According to DFT-PBEsol, Ca4Te3O [Pm-3m] (remark: doubtful: the cell and its end members may not have kept one structure) has a ΔE_mix vs. Fm-3m CaO and Fm-3m CaTe of 412.5 meV/atom.
At the LAK level, Ca4TeO3 [Pm-3m] (remark: doubtful: it includes the strain energy of another functional's geometry) shows a ΔE_mix vs. Fm-3m CaO and Fm-3m CaTe of 742.8 meV/atom.